Calculated properties

La2MgGa (P4/mmm) | r2SCAN meta-GGA | width of the photon-energy range with hyperbolic dispersion 0.00 eV | mean interband ε″ (800–2500 nm) 32
orthorhombic Al4PtPdY2 (Amm2) | r2SCAN meta-GGA | width of the photon-energy range with hyperbolic dispersion 0.00 eV | mean interband ε″ (800–2500 nm) 24
hexagonal ZnAgZr (P-6m2) | r2SCAN meta-GGA | width of the photon-energy range with hyperbolic dispersion 0.00 eV | mean interband ε″ (800–2500 nm) 37
orthorhombic GaAgLa (Imm2) | r2SCAN meta-GGA | width of the photon-energy range with hyperbolic dispersion 0.00 eV | mean interband ε″ (800–2500 nm) 34
tetragonal ordered Hf1.5Zr0.5Rh (P4/mmm) | r2SCAN meta-GGA | width of the photon-energy range with hyperbolic dispersion 0.00 eV | mean interband ε″ (800–2500 nm) 47
orthorhombic Ag4Mg5Sr2 (Immm) | r2SCAN meta-GGA | width of the photon-energy range with hyperbolic dispersion 0.00 eV | mean interband ε″ (800–2500 nm) 43
YMg10Ag2 (Fmmm) | r2SCAN meta-GGA | width of the photon-energy range with hyperbolic dispersion 0.00 eV | mean interband ε″ (800–2500 nm) 47
orthorhombic InNi2Lu2 (Cmmm) | r2SCAN meta-GGA | width of the photon-energy range with hyperbolic dispersion 0.00 eV | mean interband ε″ (800–2500 nm) 34
HfGa4Al (P21/m) | r2SCAN meta-GGA | width of the photon-energy range with hyperbolic dispersion 0.00 eV | mean interband ε″ (800–2500 nm) 61
tetragonal ordered Ta0.375Nb0.625 (P4/mmm) | r2SCAN meta-GGA | width of the photon-energy range with hyperbolic dispersion 0.00 eV | mean interband ε″ (800–2500 nm) 9.2
La2PtSn (Amm2) | r2SCAN meta-GGA | width of the photon-energy range with hyperbolic dispersion 0.07 eV | mean interband ε″ (800–2500 nm) 28
orthorhombic Al3Ni5 (Cmmm) | r2SCAN meta-GGA | width of the photon-energy range with hyperbolic dispersion 0.00 eV | mean interband ε″ (800–2500 nm) 43
tetragonal PtRhCaSi2 (I-4m2) | r2SCAN meta-GGA | width of the photon-energy range with hyperbolic dispersion 0.00 eV | mean interband ε″ (800–2500 nm) 32
orthorhombic IrNb5 (Cmmm) | r2SCAN meta-GGA | width of the photon-energy range with hyperbolic dispersion 0.00 eV | mean interband ε″ (800–2500 nm) 55
orthorhombic Zn8Sc3 (Immm) | r2SCAN meta-GGA | width of the photon-energy range with hyperbolic dispersion 0.00 eV | mean interband ε″ (800–2500 nm) 35
orthorhombic Rh2Ca3Ge7 (Cmmm) | r2SCAN meta-GGA | width of the photon-energy range with hyperbolic dispersion 0.00 eV | mean interband ε″ (800–2500 nm) 39
tetragonal Ag2TiHfGe4 (P4mm) | r2SCAN meta-GGA | width of the photon-energy range with hyperbolic dispersion 0.00 eV | mean interband ε″ (800–2500 nm) 42
tetragonal Zn2CuRh (I4/mmm) | r2SCAN meta-GGA | width of the photon-energy range with hyperbolic dispersion 0.00 eV | mean interband ε″ (800–2500 nm) 21
tetragonal ZnNi3Ca2As4 (P-4m2) | r2SCAN meta-GGA | width of the photon-energy range with hyperbolic dispersion 0.00 eV | mean interband ε″ (800–2500 nm) 29
La2AgGa10 (I4/mmm) | r2SCAN meta-GGA | width of the photon-energy range with hyperbolic dispersion 0.00 eV | mean interband ε″ (800–2500 nm) 44
Ca2IrSi (Amm2) | r2SCAN meta-GGA | width of the photon-energy range with hyperbolic dispersion 0.47 eV | mean interband ε″ (800–2500 nm) 18
monoclinic YLa2CaSe4 (P2/m) | r2SCAN+rVV10 | width of the photon-energy range with hyperbolic dispersion 0.00 eV | mean interband ε″ (800–2500 nm) 7.5
monoclinic La4CNF2 (P2/m) | r2SCAN meta-GGA | width of the photon-energy range with hyperbolic dispersion 0.11 eV | mean interband ε″ (800–2500 nm) 17
tetragonal GaPt4Sr2Ge3 (P-4m2) | r2SCAN meta-GGA | width of the photon-energy range with hyperbolic dispersion 0.00 eV | mean interband ε″ (800–2500 nm) 37
tetragonal Zn4Zr3 (I4/mmm) | r2SCAN meta-GGA | width of the photon-energy range with hyperbolic dispersion 0.00 eV | mean interband ε″ (800–2500 nm) 42
tetragonal ordered YMg0.75Cd0.25 (P4/mmm) | r2SCAN meta-GGA | width of the photon-energy range with hyperbolic dispersion 0.00 eV | mean interband ε″ (800–2500 nm) 19
hexagonal Ag3Mg2La3 (P6_3/mcm) | r2SCAN meta-GGA | width of the photon-energy range with hyperbolic dispersion 0.00 eV | mean interband ε″ (800–2500 nm) 43
tetragonal In2Au2AgMg5 (P4/mbm) | r2SCAN meta-GGA | width of the photon-energy range with hyperbolic dispersion 0.00 eV | mean interband ε″ (800–2500 nm) 70
tetragonal IrRh5 (P4/mmm) | r2SCAN meta-GGA | width of the photon-energy range with hyperbolic dispersion 0.00 eV | mean interband ε″ (800–2500 nm) 61
hexagonal AlSc6Sb2 (P-62m) | r2SCAN meta-GGA | width of the photon-energy range with hyperbolic dispersion 0.00 eV | mean interband ε″ (800–2500 nm) 21
orthorhombic Sn2AlAu2 (Cmc2_1) | r2SCAN meta-GGA | width of the photon-energy range with hyperbolic dispersion 0.00 eV | mean interband ε″ (800–2500 nm) 44
orthorhombic Ir5La2Ge3 (Ibam) | r2SCAN meta-GGA | width of the photon-energy range with hyperbolic dispersion 0.00 eV | mean interband ε″ (800–2500 nm) 41